Cd₃SeTe₂ (space group No. 9), (010) surface, 20.2 Å thick layer / bond-order (force field) / specific surface energy 0.63 J/m²
RuSi₃Sr (space group No. 107), As(Si) defect (4-fold site), 1/27 substitution / PBEsol / N(E) within ~0.4 eV of EF 0.488 states/eV per atom
AuCuSr₂ (space group No. 11), Na(Sr) defect (next to 3 Au and 4 Cu), 1/16 substitution / HSE06 / N(E) within ~0.4 eV of EF 0.437 states/eV per atom
Sr2MgPd4Sb3 (space group P-4m2), neutral Sb vacancy (5-fold site), 30-atom cell / r²SCAN+SOC / N(E) within ~0.4 eV of EF 0.399 states/eV per atom
Mo₂ReS₅Te (space group No. 8), Sb(Te) defect, 1/4 substitution / rVV10 / N(E) within ~0.4 eV of EF 0.291 states/eV per atom
SrBi2O4 (space group C2/m), Na substituting for Sr, 1 in 4 / HSE06+D3(BJ) / calculated largest eigenvalue gap in the neighborhood of the Fermi level 2.569 eV / calculated HOMO-LUMO gap 1.012 eV / total spin moment per cell 1 Bohr magnetons / largest local spin magnetic moment μ_spin 0.513 Bohr magnetons
In₂S₄Zn (space group No. 111) / PBEsol / hole effective mass mh* harmonically averaged over directions 0.411 m0 / GH 22.65 GPa / VRH Young's modulus 57.74 GPa / second-order elastic constant C11 60.67 GPa / second-order elastic constant C12 33.87 GPa / second-order elastic constant C13 34.30 GPa
Ti6Al2N (space group P-3m1), Zn substituting for Al, 1 in 6 / PBEsol / N(E) within ~0.4 eV of EF 0.997 states/eV per atom